Formula  Space group  Functional  Result
CsF₄H₃  R-3c, No. 167  r2SCAN  m*_DOS (electrons) 0.55 mₑ; electron effective density of states (Nc) at 300 K 1e+19 cm^-3; ΔE to next CB 2.09 eV; effective mass (holes) 9.2 mₑ; valence band DOS mass 18 mₑ; effective density of states in the valence band at 300 K 2e+21 cm^-3
LiTlUS3  Cmcm  r2SCAN  m*_DOS (electrons) 2.6 mₑ; electron effective density of states (Nc) at 300 K 1.1e+20 cm^-3; splitting between the lowest CB and the next like-spin CB 0.04 eV; energy distance to the bottom of the conduction band of opposite spin 0.88 eV; effective mass (holes) 5.8 mₑ; valence band DOS mass 5.3 mₑ
C₁₄H₁₆CdN₂O₆S  C2/c, No. 15  r2SCAN+rVV10  m*_DOS (electrons) 5.5 mₑ; electron effective density of states (Nc) at 300 K 3.3e+20 cm^-3; ΔE to next CB 0.00 eV; effective mass (holes) 5.0 mₑ; valence band DOS mass 4.0 mₑ; effective density of states in the valence band at 300 K 2e+20 cm^-3
AcO₃Rb₃  Imma, No. 74  r2SCAN+rVV10  m*_DOS (electrons) 0.46 mₑ; electron effective density of states (Nc) at 300 K 7.9e+18 cm^-3; ΔE to next CB 1.36 eV; effective mass (holes) 2.4 mₑ; valence band DOS mass 3.8 mₑ; effective density of states in the valence band at 300 K 1.8e+20 cm^-3